{"compound": "initially unpassivated copper (110) surface with fluorine adsorbed to an areal density of 8.4 atoms/nm²", "system": "0.72 nm² surface cell", "method": "r2SCAN+rVV10", "remark": "from a provisional projection", "pre-modification mean ICOHP of the Cu-Cu back bonds that survive, at surface Cu that becomes bonded to 1 added F [eV]": -0.89, "⟨ICOHP⟩ of intact Cu–Cu backbonds, after modification, surface Cu with 1 added F [eV]": -0.83}